r²SCAN predicts that MgHgZnS$_3$ (Cm, #8) has a mean distance from the S site to its 4 nearest neighbours of 2.451 Å.